Simulation summary

When NiIr2 in P-3m1 is calculated with DFT-HSE06 (remark: doubtful: a missing or small moment may come from starting with too little spin, or none), the N(E) within ~0.2 eV of E_F is 0.618 states/eV per atom and the mean Fermi velocity ⟨v_F⟩ is 8.894 10⁵ m/s.

We ran DFT-PBEsol on MnFe2Ni in P4/mmm, no. 123 (P = 2.5 GPa) (remark: doubtful) and found that its N(E) within ~0.2 eV of E_F is 0.958 states/eV per atom, its mean Fermi velocity ⟨v_F⟩ is 2.002 10⁵ m/s, its DOS spin polarization near E_F is -61.14 % and its highest spin magnetic moment among all atomic sites is 2.557 μ_B.

We ran HSEsol+SOC on NbZn6Sn in P4/mmm, no. 123 (lattice fixed to that of NbPd6Sn) and found that its N(E) within ~0.2 eV of E_F is 0.300 states/eV per atom.

We ran rev-vdW-DF2 on LuCu4In in F-43m, no. 216 (ε_biax = +3.6% in the (001) plane) and found that its N(E) within ~0.2 eV of E_F is 0.131 states/eV per atom, its E_strain is 19.45 meV/atom and its mean in-plane stress σ_∥ (positive = tensile) is 5.571 GPa.

We ran DFT-r2SCAN on GaSc2BP4 in Pm, no. 6 and found that its N(E) within ~0.2 eV of E_F is 0.173 states/eV per atom.

When YZrCu2Ge2 in P-6m2 is calculated with DFT (LDA), the N(E) within ~0.2 eV of E_F is 0.338 states/eV per atom.

When La2Ir2Zn in Immm, no. 71 is calculated with BEEF-vdW, the N(E) within ~0.2 eV of E_F is 0.680 states/eV per atom.

We ran DFT-HSE06 on Gd3ScS in Pm-3m, no. 221 and found that its N(E) within ~0.2 eV of E_F is 0.594 states/eV per atom, its DOS spin polarization near E_F is -20.31 %, its G_Hill is 35.19 GPa, its Hill Young's modulus E_H is 87.42 GPa, its c11 is 124.5 GPa and its c12 is 22.46 GPa.

We ran mBEEF on Ta2NbTi3C3 in P3m1, no. 156 and found that its N(E) within ~0.2 eV of E_F is 0.984 states/eV per atom.

We ran optB88-vdW on MgZr3N in Pmmm (-2.4% biaxial strain in the (100) plane) and found that its N(E) within ~0.2 eV of E_F is 0.547 states/eV per atom.

When BaAl2Sn2 in I4/mmm is calculated with TM, the N(E) within ~0.2 eV of E_F is 0.329 states/eV per atom.

We ran TASK on Au3Zn2Al in Cmmm, no. 65 and found that its N(E) within ~0.2 eV of E_F is 0.214 states/eV per atom.

When ZrSi2CGe2 in Imm2, no. 44 (biaxially strained by +3% in the (100) plane, cell otherwise fixed) is calculated with HISS, the N(E) within ~0.2 eV of E_F is 0.300 states/eV per atom and the mean in-plane stress σ_∥ (positive = tensile) is 7.631 GPa.

We ran r2SCAN+SOC on Mo4ZnC2P in P-6m2, no. 187 (lattice fixed to that of Nb4ZnC2P) and found that its N(E) within ~0.2 eV of E_F is 0.497 states/eV per atom.

We ran DFT-PBEsol on ZnScSe2 in R-3m and found that its N(E) within ~0.2 eV of E_F is 0.554 states/eV per atom, its mean Fermi velocity ⟨v_F⟩ is 3.310 10⁵ m/s, its direction-averaged Drude plasma frequency is 3.076 eV, its intraband plasma frequency ω_p (E ∥ ab) is 2.648 eV, its c-axis Drude plasma frequency is 3.788 eV and its (ρλ)_avg over directions is 20.12 10⁻¹⁶ Ω m².

When PdAuIn2 in P4/mmm, no. 123 is calculated with vdW-DF3-opt2, the N(E) within ~0.2 eV of E_F is 0.292 states/eV per atom and the mean Fermi velocity ⟨v_F⟩ is 9.766 10⁵ m/s.

We ran r2SCAN-L on TiMo7 in Im-3m, no. 229 and found that its N(E) within ~0.2 eV of E_F is 0.512 states/eV per atom.

We ran DFT (LDA) on Ag2CdVTe4 in I-42m, no. 121 (under uniaxial strain of -1.5% in the [001] direction, other dimensions fixed) and found that its N(E) within ~0.2 eV of E_F is 0.412 states/eV per atom, its DOS spin polarization near E_F is 96.62 % and its highest spin magnetic moment among all atomic sites is 1.141 μ_B.

We ran DFT-HSE06 on Ta3WAs4 in C2, no. 5 and found that its N(E) within ~0.2 eV of E_F is 0.347 states/eV per atom.

We ran OFR2 on PdCu4 in I4/m, no. 87 (uniaxial strain ε = +0.75% along [001]) and found that its N(E) within ~0.2 eV of E_F is 0.322 states/eV per atom, its E_strain is 0.205 meV/atom and its uniaxial tensile stress (negative in compression) is 0.567 GPa.

When BaMgCd in P-6m2, no. 187 (lattice fixed to that of BaMgAg) is calculated with DFT-PBEsol, the N(E) within ~0.2 eV of E_F is 1.078 states/eV per atom, the mean Fermi velocity ⟨v_F⟩ is 3.607 10⁵ m/s, the direction-averaged Drude plasma frequency is 4.149 eV, the intraband plasma frequency ω_p (E ∥ ab) is 4.324 eV, the c-axis Drude plasma frequency is 3.776 eV and the (ρλ)_avg over directions is 15.57 10⁻¹⁶ Ω m².

When TiIrAgCu in F-43m, no. 216 is calculated with r2SCAN+SOC, the N(E) within ~0.2 eV of E_F is 0.618 states/eV per atom and the mean Fermi velocity ⟨v_F⟩ is 3.966 10⁵ m/s.

When Ti2NbN3 in Immm, no. 71 is calculated with DFT-r2SCAN, the N(E) within ~0.2 eV of E_F is 0.405 states/eV per atom, the direction-averaged Drude plasma frequency is 7.444 eV and the (ρλ)_avg over directions is 6.498 10⁻¹⁶ Ω m².

When TiPt6Pd in P4/mmm (+2% biaxial strain in the (001) plane) is calculated with DFT-PBEsol, the N(E) within ~0.2 eV of E_F is 0.954 states/eV per atom and the mean in-plane stress σ_∥ (positive = tensile) is 5.403 GPa.